First-principles data

Ba$_{2}$GaNbO$_{6}$ [P4/mmm] by GW (G₀W₀@PBEsol) → calculated band gap 2.32 eV
CaMgRb$_{2}$Sb$_{2}$ [P$\bar{4}$m2], +1% uniaxial strain along [001] by DFT-HSE06 → V/N 37.7 Å3/atom